Simulation summary

1. (010)-oriented La₃ZnO₆ surface (Cmc2₁): r²SCAN surface energy per unit area 0.8 J/m²
2. Ca8Mg8SiO4(AsO4)7F8 (C2), (001) surface: r²SCAN surface energy per unit area 0.9 J/m²
3. InSiS3 (P-31m), (0001) surface: the study of adsorption in HSE06 (starting from r2SCAN+rVV10's structures) E_ads of CO (HSE06) 0.00 eV
4. (100)-oriented La₅AgS₈ surface (I4̄): r²SCAN surface energy per unit area 0.8 J/m²